DFT results

According to hybrid DFT (HSE06), Nb2Pb [I4/mmm, no. 139] has a V/N of 19.6 Å^3/atom.